Compound & Space group & Case & Theory & Result \\
\hline
B1 Ga1 N1 Sb1 & P3m1 & neutral gallium vacancy (V$_{\mathrm{Ga}}$), 36-site supercell & PBEsol & mean outward shift of the defect site's first shell of neighbours 0.412 Å; largest shift of a host atom 0.415 Å \\
omega-tungsten diboride & - & chromium at the tungsten position (Cr$_{\mathrm{W}}$), substituted fraction x = 1/16 & PBEsol & lattice constant a 2.996 Å; lattice constant c 13.90 Å; mean distance from the doped site to its 10 nearest neighbours 2.290 Å; change in volume per atom -0.825 % \\